Calculated properties

amorphous Si3N4 with 4.3 NH2 and 4.3 NH per nm², RuO4 adsorbed on a full inhibitor layer of butylamine (bound by BuNH2 → C4H11N*; 1.7 per nm²), 1.16 nm² cell; transition-state theory on optB88-vdW//r2SCAN+rVV10 (remark: not checked against measurements; one patch of a glass that a learned potential made; the adsorbed precursor is ionized, so this holds only at about one per cell; the slab has a lower form; with estimated vibrations); Arrhenius desorption activation energy of the intact molecule at 250 °C 1.23 eV; log10[k_des,mol (s⁻¹)] at 150 °C 0.8; log10[k_des,mol (s⁻¹)] at 250 °C 3.6; log10[k_des,mol (s⁻¹)] at 350 °C 5.5
SiOCH, modeled as methylated amorphous SiO₂ with 2.8 Si-CH₃ and 1.4 OH per nm², benzenethiol adsorbed, in-plane cell area 1.45 nm²; transition-state theory on ωB97M-V//r2SCAN+rVV10 (remark: not checked against measurements; one patch of a glass that a learned potential made; the slab may have a lower form); Arrhenius desorption activation energy of the intact molecule at 250 °C 0.77 eV; log10[k_des,mol (s⁻¹)] at 150 °C 7.8; log10[k_des,mol (s⁻¹)] at 250 °C 9.6; log10[k_des,mol (s⁻¹)] at 350 °C 10.8; log10[k_des,mol (s⁻¹)] at 450 °C 11.6
bare Cu(111) surface, phenylphosphonic acid adsorbed, in-plane cell area 0.88 nm²; transition-state theory on r2SCAN+rVV10; Arrhenius desorption activation energy of the intact molecule at 250 °C 1.37 eV; log10 of the pre-exponential for desorption of the adsorbed molecule without reaction, in s⁻¹, at 250 °C 18.0; log10[k_des,mol (s⁻¹)] at 150 °C 1.6; log10[k_des,mol (s⁻¹)] at 250 °C 4.8; log10[k_des,mol (s⁻¹)] at 350 °C 6.9; log10[k_des,mol (s⁻¹)] at 450 °C 8.4
bare W(110) surface, butylphosphonic acid adsorbed, in-plane cell area 1.13 nm²; transition-state theory on optB88-vdW//r2SCAN+rVV10 (remark: not checked against measurements); Arrhenius desorption activation energy of the intact molecule at 250 °C 1.80 eV; log10[k_des,mol (s⁻¹)] at 150 °C -2.0; log10[k_des,mol (s⁻¹)] at 250 °C 2.1; log10[k_des,mol (s⁻¹)] at 350 °C 4.9; log10[k_des,mol (s⁻¹)] at 450 °C 6.9
OH-terminated amorphous HfO₂ (6.7 OH nm⁻²), HfCl4 adsorbed on a full inhibitor layer of 3-hexyne (bound by hexyne + H* → C6H11*; 2.5 per nm²), in-plane cell area 1.19 nm²; transition-state theory on ωB97M-V//r2SCAN+rVV10 (remark: not checked against measurements; one patch of a glass that a learned potential made; with estimated vibrations); Arrhenius desorption activation energy of the intact molecule at 250 °C 1.94 eV; log10[k_des,mol (s⁻¹)] at 150 °C -5.8; log10[k_des,mol (s⁻¹)] at 250 °C -1.4; log10[k_des,mol (s⁻¹)] at 350 °C 1.6
Al₂O₃ (amorphous, bare surface), MoCl5 adsorbed, in-plane cell area 1.11 nm²; transition-state theory on HSE06-D3(BJ)//r2SCAN+rVV10 (remark: not checked against measurements; one patch of a glass that a learned potential made; the adsorbed molecule has a nearly broken bond); Arrhenius desorption activation energy of the intact molecule at 250 °C 2.90 eV; log10[k_des,mol (s⁻¹)] at 150 °C -16.5; log10[k_des,mol (s⁻¹)] at 250 °C -9.9; log10[k_des,mol (s⁻¹)] at 350 °C -5.4; log10[k_des,mol (s⁻¹)] at 450 °C -2.2
bare Ru(0001) surface, Hf(NO3)4 adsorbed on a full inhibitor layer of butanethiol (bound by BuSH → C4H9S* + ½ H2; 5.7 per nm²), in-plane cell area 1.57 nm²; transition-state theory on optB88-vdW//r2SCAN+rVV10 (remark: not checked against measurements; the adsorbed precursor is ionized, so this holds only at about one per cell; with estimated vibrations); Arrhenius desorption activation energy of the intact molecule at 250 °C 0.91 eV; log10[k_des,mol (s⁻¹)] at 150 °C 6.7; log10[k_des,mol (s⁻¹)] at 250 °C 8.8; log10[k_des,mol (s⁻¹)] at 350 °C 10.2
OH-terminated amorphous TiO₂ (4.1 OH nm⁻²), tetrakis(dimethylamido)hafnium adsorbed on a full inhibitor layer of (dimethylamino)trimethylsilane (bound by SiMe3(NMe2) + H* → SiC3H9* + C2H7N; 3.4 per nm²), less one molecule per cell,, in-plane cell area 1.46 nm²; transition-state theory on r2SCAN+rVV10 (remark: not checked against measurements; one patch of a glass that a learned potential made; with estimated vibrations); Arrhenius desorption activation energy of the intact molecule at 250 °C 0.84 eV; log10 of the pre-exponential for desorption of the adsorbed molecule without reaction, in s⁻¹, at 250 °C 19.1; log10[k_des,mol (s⁻¹)] at 150 °C 9.0; log10[k_des,mol (s⁻¹)] at 250 °C 11.0; log10[k_des,mol (s⁻¹)] at 350 °C 12.2
pristine TiN(100), bis(cyclopentadienyl)ruthenium adsorbed on a full inhibitor layer of acetic acid (bound by AcOH → C2H3O2* + ½ H2; 5.6 per nm²), less one molecule per cell,, in-plane cell area 1.78 nm²; transition-state theory on optB88-vdW//r2SCAN+rVV10 (remark: not checked against measurements; with estimated vibrations); Arrhenius desorption activation energy of the intact molecule at 250 °C 1.11 eV; log10[k_des,mol (s⁻¹)] at 150 °C 3.0; log10[k_des,mol (s⁻¹)] at 250 °C 5.6; log10[k_des,mol (s⁻¹)] at 350 °C 7.3
OH-terminated amorphous Ta₂O₅ (4.7 OH nm⁻²), HfCl4 adsorbed on a full inhibitor layer of acetylacetone (enol) (bound by Hacac + OH* → C5H7O2* + H2O; 3.1 per nm²), less one molecule per cell,, in-plane cell area 1.27 nm²; transition-state theory on r2SCAN+rVV10 (remark: not checked against measurements; one patch of a glass that a learned potential made; the slab has a lower form; with estimated vibrations); Arrhenius desorption activation energy of the intact molecule at 250 °C 2.58 eV; log10 of the pre-exponential for desorption of the adsorbed molecule without reaction, in s⁻¹, at 250 °C 17.5; log10[k_des,mol (s⁻¹)] at 150 °C -13.3; log10[k_des,mol (s⁻¹)] at 250 °C -7.4; log10[k_des,mol (s⁻¹)] at 350 °C -3.4
bare Mo(110) surface, butyl(dimethylamino)dimethylsilane adsorbed, in-plane cell area 1.12 nm²; transition-state theory on optB88-vdW//r2SCAN+rVV10 (remark: not checked against measurements; crowded by its periodic images); Arrhenius desorption activation energy of the intact molecule at 250 °C 1.49 eV; log10[k_des,mol (s⁻¹)] at 150 °C 2.3; log10[k_des,mol (s⁻¹)] at 250 °C 5.7; log10[k_des,mol (s⁻¹)] at 350 °C 8.0; log10[k_des,mol (s⁻¹)] at 450 °C 9.6